Simulation summary

Formula	Space group	System	Method	Remark	ω_max(Γ) [cm⁻¹]
ordered Mo0.5W0.5V2	F-43m	-	HSE	without LO-TO splitting	462
Hf2SrBaO6	R3	[0001], [11-20] shear strain component = +2.25%	r²SCAN	without LO-TO splitting	674
InSr3O	Pm-3m	-	HSE	without LO-TO splitting	220
TaW2ReP4	P-6m2	-	PET-OMat-S (machine-learned potential)	without LO-TO splitting	456
Al2ScN3	P3m1	at p = 4 GPa	r²SCAN	without LO-TO splitting	810
AuNO2F6	P2/m	at p = 1.5 GPa	HSE06+D3(BJ)	without LO-TO splitting	2524
Ga3Ca2Sr	P4/mmm	-	PET-OMAD-S (machine-learned potential)	without LO-TO splitting	179
YCoAl5	P4/mmm	+1% uniaxial strain along [100]	HSE	without LO-TO splitting	397
CuPd4	I4/mmm	-	GGA-PBEsol	without LO-TO splitting	237
HgZn3Se2Te2	Cm	-	Stillinger-Weber (force field)	without LO-TO splitting	303
NbBa2LiO6	Fm-3m	-	MACE-MPA-0 (machine-learned potential)	without LO-TO splitting	666
BiAlO3	C2/m	(001) plane strained biaxially by +2%, remaining dimensions unchanged	HSE	without LO-TO splitting	646
Co4Fe	I4/m	-	SevenNet-0 (machine-learned potential)	without LO-TO splitting	182
CsK2F3	P-3m1	-	N12	without LO-TO splitting	268
NiRb2Br5	I4mm	-	SevenNet-l3i5 (machine-learned potential)	without LO-TO splitting	219
ordered WSi0.75Ge1.25	Imm2	at p = 5 GPa	PET-OMAD-S (machine-learned potential)	without LO-TO splitting	366